Simulation summary

Task: estimate the DFT-r2SCAN result for NbPN3 (Amm2, orthorhombic).
Answer: unscreened plasma energy of free electrons 2.11 eV, least unscreened plasma energy over polarisations 0.64 eV, lowest plasmon 1.13 eV, interband onset 1.60 eV, width of clear window above plasmon 0.47 eV and sunlight absorbed by an opaque piece 74 %

Task: estimate the DFT-r2SCAN result for RbNb3O8 (Pmmn, orthorhombic).
Answer: field gradient Vzz (Rb) 1.97 ×10²¹ V/m², field gradient's asymmetry (Rb) 0.27, quadrupole coupling size (Rb) 6.35 MHz and highest NQR line (Rb) 3.22 MHz